Computed values

[r2SCAN meta-GGA] CaPtTe [I41md]: lowest optical phonon at the zone centre (negative if imaginary) = 17.10 cm⁻¹